Simulation summary

Task: estimate the r2SCAN+rVV10 result for Pt4CoFe5 (Pmmm, no. 47).
Answer: net moment 1.91 μB/atom

Task: estimate the DFT-HSE06 result for RuMnCrAs (F-43m, no. 216) (remark: doubtful).
Answer: net moment 0.45 μB/atom

Q: What does mBEEF give for the (110) surface of Fe2IrAl3 (P4/mmm) (6.2 Å film)?
A: The net moment is 0.63 μB/atom.

Task: estimate the DFT-HSE06 result for a (100) slab of MnYSiN (≈7-Å-thick layer, indices in the ordered crystal's lattice basis).
Answer: net moment 0.64 μB/atom